Calculated properties

NaCl-type MgSe, Ni dopant on a Mg site, 1 in 27 by r2SCAN -> substitution energy 2.76 eV
hexagonal Ti3C2Si (space group P63/mmc, hexagonal) by PBEsol -> density of states within about 0.4 eV of the Fermi level 0.303 states/eV per atom
monoclinic ordered WSSe0.5Te0.5 (space group Cm, monoclinic), nanosheet, 2 layers by r2SCAN -> hole mass (harmonic mean over directions) 2.201 m_e
cubic Y2O3 (space group Ia-3, cubic) by r2SCAN -> lattice constant a 10.61 Å [measured: a = 10.604 Å (cubic, X-ray diffraction)]
tetragonal TiPd2 (space group I4/mmm, tetragonal), Au dopant on a Ti site, 11.1% Au by TASK -> density of states within about 0.4 eV of the Fermi level 0.515 states/eV per atom
tetragonal BaAu2O2 (space group I41/amd, tetragonal), neutral O interstitial, 30-atom cell by HSE06 -> calculated widest gap near the Fermi level 1.332 eV, calculated gap between filled and empty levels 1.332 eV
cubic CmPd3 (111) surface (space group Pm-3m, cubic), 7.1 Å film by LDA (remark: not the ground state) -> net moment 1.77 μB per atom
monoclinic Mg2GaGe (010) surface (space group P21/m, monoclinic), 4.0 Å film by LDA -> calculated band gap 0.00 eV
Li2HOCl (space group P4mm) by rVV10 -> shear modulus (Hill average) 14.40 GPa, Young's modulus (Hill average) 37.19 GPa, elastic constant C11 58.56 GPa, elastic constant C12 47.05 GPa, elastic constant C13 22.22 GPa
trigonal SnPt2SSe5 (space group P3m1, trigonal), neutral vacancy on the Se sublattice (site 3 of 5), 36-atom cell by rVV10 -> density of states within about 0.4 eV of the Fermi level 0.213 states/eV per atom
monoclinic Zn2SnSeS3 (space group Cm, monoclinic) by PBEsol -> mean electron mass 0.17 electron masses
tetragonal Fe2Pd9Bi (space group P4/mmm, tetragonal) by SCAN+rVV10 -> density of states within about 0.4 eV of the Fermi level 0.668 states/eV per atom, spin polarisation near the Fermi level -42.59 %, largest spin moment on one atom 3.561 μB
IrCoNi2Al4 (space group R-3m), neutral Ni-on-Ir antisite, 32-atom cell by r2SCAN -> largest shift of a host atom 0.055 Å
tetragonal V3Au2 (space group I4/mmm, tetragonal), neutral vanadium-on-Au antisite defect, 25-atom cell by rVV10 -> density of states within about 0.4 eV of the Fermi level 0.958 states/eV per atom, spin polarisation near the Fermi level -0.86 %, net spin moment of the cell 2.023 μB, largest spin moment on one atom 1.410 μB
monoclinic ScIn3Ga4O12 (space group C2/m, monoclinic) by MACE-MPA-0 (machine-learned potential) -> volume 11.8 Å³ per atom
SrRhZn (space group Pnma), (010) surface, 9.0 Å film by r2SCAN -> calculated band gap 0.00 eV
orthorhombic HfZr4CN4 (010) surface (space group Imm2, orthorhombic), 6.8 Å film by HSE06 (remark: doubtful) -> density of states within about 0.2 eV of the Fermi level 0.179 states/eV per atom
Nb3W3Mo (space group Cm) by r2SCAN+SOC -> density of states within about 0.4 eV of the Fermi level 0.594 states/eV per atom
cubic Pt7Ni (space group Fm-3m, cubic), Fe dopant on a Ni site, 1 in 4 by PBEsol -> density of states within about 0.4 eV of the Fermi level 1.352 states/eV per atom, spin polarisation near the Fermi level -19.20 %, net spin moment of the cell 10.16 μB, largest spin moment on one atom 3.320 μB
monoclinic RbNaCuAs (space group P21/m, monoclinic), neutral vacancy on the As sublattice, 32-atom cell by HSE06 -> calculated widest gap near the Fermi level 1.168 eV, calculated gap between filled and empty levels 0.000 eV
YBiO3 (space group R3c), Si substituting for Bi, 1 in 6 by MACE-MPA-0 (machine-learned potential) -> substitution energy -0.25 eV
ordered W0.5Mo0.5Te2, Ta dopant on a W site in a sheet, 1 in 6 by r2SCAN -> lattice constant a 3.571 Å, lattice constant b 6.185 Å, height between the outermost atoms 3.635 Å, mean distance from the doped site to its 6 nearest neighbours 2.772 Å, change in area per atom 0.468 %
Y4ZnAl3 (space group P4/mmm), (110) surface, 5.0 Å film by LDA (remark: doubtful) -> density of states within about 0.2 eV of the Fermi level 0.759 states/eV per atom
Mg2Cd3S3Se2 (space group Imm2), (100) surface, 8.3 Å film by vdW-DF-cx -> calculated band gap 1.83 eV